Calculated properties

PET-OMat-S (machine-learned potential) run on Co3Cd2B2 (space group Cmmm) finished: lowest optical phonon at the zone centre (negative if imaginary) = 67.94 cm⁻¹
DFT-HSE06 run on Y₂O₂Te (space group #139), +1.6% biaxial strain in (110), no Poisson relaxation finished: calculated band gap = 1.6 eV
r2SCAN+D3(BJ)-ATM run on Ba₂ZnO₂Br₂ (space group #12) finished: static permittivity = 10
r2SCAN+rVV10 run on Ti₃Te (space group #221) finished: density of states within about 0.2 eV of the Fermi level = 1.229 states/eV per atom, mean Fermi velocity = 2.528 10⁵ m/s
PET-OMat-S+D3(BJ) (machine-learned potential) run on AlBr2I (space group P-1) finished: lowest optical phonon at the zone centre (negative if imaginary) = 22.41 cm⁻¹
Hartree-Fock run on α-O, at p = 3 GPa finished: net moment = 1.0 μB per atom
WC run on LaCa4Mg (space group P4/mmm), on the lattice of SrCa4Mg finished: density of states within about 0.2 eV of the Fermi level = 1.636 states/eV per atom
DFT-r2SCAN run on RhNiIn₂ (space group #225) finished: density = 10.21 g/cm³, mean distance to the nearest neighbour = 2.744 Å, lattice constant a = 6.337 Å, mean distance from the In site to its 8 nearest neighbours = 2.744 Å
optPBE-vdW run on Ti₂C (space group #162) finished: volume = 13 Å³ per atom
PET-OMat-S (machine-learned potential) run on In₂GaAl₃As₄Sb₂ (space group #8) finished: bulk modulus = 51 GPa
DFT-r2SCAN run on In₆As₅N (space group #157), -0.5% isotropic strain within the (10-10) plane finished: lowest optical phonon at the zone centre (negative if imaginary) = 45.43 cm⁻¹
DFT-PBEsol run on CsZnAs (space group #12), at p = 4 GPa (remark: without LO-TO splitting) finished: top optical phonon = 282 cm⁻¹